O at the symmetric Σ9 (114)[1-10] tilt GB in Ir (fcc), substitutional (Ir replaced), solute loading 0.8 atoms per nm² by r2SCAN + Landauer transport (remark: this method missed its lab check on pure metals' clean boundaries; a lower structure may exist; may not be converged) => increase in resistance-area product over the clean boundary 0.027 fΩ m², specific resistance (resistance × area) 0.577 fΩ m², R̄ 54.1 %, G/A (Landauer) 0.9377 ×10¹⁵ S/m²